Calculated properties

Task: estimate the r2SCAN+rVV10 result for SnIn2O5 (space group P1, #1).
Answer: formation energy -1.87 eV/atom

Task: estimate the r2SCAN result for InCo3 (space group P4/nmm, #129).
Answer: formation energy 0.08 eV/atom

Task: estimate the r2SCAN result for VFeCuO5 (space group Pnma, #62).
Answer: calculated band gap 1.13 eV

Q: What does AMSET (on r2SCAN's bands) give for Pt2K2Rb7C4I5 (space group C2/m, #12) (light: sun, lifetime: 1, gap: HSE06, bands: semilocal, hole mobility: 1) (remark: with an input set by hand)?
A: The mobility of electrons in the cell is 13.2 cm²/(V s).